HSE06 run on hafnium zirconium oxide HfZrO4 (Pc), Ti_Hf-Y_Hf pair, an ordered alloy (remark: shallow levels aren't counted) finished: most negative stable charge state = -3 e
HSE06 run on baddeleyite-type HfO2, Ca_Hf-Lu_Hf pair (remark: shallow levels aren't counted) finished: most negative stable charge state = -3 e
HSE06 run on monoclinic ZrO2 (P21/c), Ga_Zr-Ta_Zr pair (remark: some electrons of Ga_Zr–Ta_Zr(-3) may be the host's own; shallow levels aren't counted) finished: most negative stable charge state = -3 e
HSE06 run on corundum (Al2O3), V_O-V_O pair (remark: v_O–v_O(-4) may not be converged; the host may rearrange around v_O–v_O(-4); shallow levels aren't counted) finished: most negative stable charge state = -4 e